DFT results

monoclinic AgCeCl6 (C2/m)
functional: r2SCAN+rVV10
conduction-band effective mass: 5.90 m₀

monoclinic AcGeF7 (P21/m)
functional: DFT (r2SCAN)
conduction-band effective mass: 0.62 m₀

Hg2TeO3 (Pma2)
functional: r2SCAN+rVV10
conduction-band effective mass: 0.64 m₀

monoclinic Hg3(SO4)2(OH)2·H2O (C2/c)
functional: r2SCAN+rVV10
conduction-band effective mass: 0.52 m₀

tetragonal Zn3I2Cl4 (P-4m2)
functional: r2SCAN+rVV10
conduction-band effective mass: 0.39 m₀

CaGa4S7 (Pmn21)
functional: DFT (r2SCAN)
conduction-band effective mass: 0.49 m₀

orthorhombic Co2TaYSb2 (Pmn21)
functional: DFT (r2SCAN)
conduction-band effective mass: 1.40 m₀

orthorhombic V2SrO5 (Pmmn)
functional: r2SCAN+U
conduction-band effective mass: 4.50 m₀

trigonal CrMgF6 (P312)
functional: r2SCAN+U
conduction-band effective mass: 19.00 m₀

NaCa2AsO (P4/mmm)
functional: DFT (r2SCAN)
conduction-band effective mass: 0.29 m₀

tetragonal ZnFr2F4 (I4/mmm)
functional: DFT (r2SCAN)
conduction-band effective mass: 0.38 m₀

orthorhombic AgNaSe (Pnma)
functional: DFT (r2SCAN)
conduction-band effective mass: 0.12 m₀